Simulation summary

crystal; case; method; remark; Hirshfeld magnetic moment of Ir [Bohr magnetons]; total spin moment of the cell [Bohr magnetons]
single Ir atom on free-standing ML 1H-NbS2 with one empty S column; at the energy maximum along the penetration reaction coordinate; rev-vdW-DF2; the spin state depends on the k-mesh; 0.00; 0
lone Ir atom on free-standing graphene with a single C vacancy, strained by +6% biaxially; at the energy maximum along the penetration reaction coordinate; r2SCAN+rVV10; the spin state depends on the k-mesh; 0.05; 0